[DFT (PBEsol)] TiWCo5RuAl4 (Pmmm, No. 47): lattice parameter a = 2.926 Å, unit-cell edge length b = 4.135 Å, cell parameter along the c axis = 12.20 Å, crystal density = 8.270 g/cm^3, average nearest-neighbour interatomic distance = 2.484 Å
[DFT (PBEsol)] EuMg2AgSi (I4mm, No. 107): atomic volume = 21.9 Å³ per atom
[r2SCAN meta-GGA] Sn3Si6C (Imm2), -0.5% biaxial strain in the (001) plane: strain energy = 0.481 meV/atom, avg. in-plane stress (+ = tension) = -0.735 GPa
[vdW-DF3-opt2] TiMoTaC3 (P3m1), at 12 GPa: DOS within ~0.2 eV of E_F = 0.380 states/eV per atom
[r2SCAN meta-GGA] AgGaSO (Pc, No. 7), P1 order with 50% unlike pairs (remark: doubtful): absorption index k at 589 nm = 0.176
[DFT (PBEsol)] ScBiTe (P4/nmm, No. 129): compression modulus = 65 GPa
[DFT (PBEsol)] In2Cu2BiSb (P-4m2, No. 115), at 4 GPa: atomic volume = 21.3 Å³ per atom
[TM] Sr6In2O (Fm-3m, No. 225): atomic volume = 33.2 Å³ per atom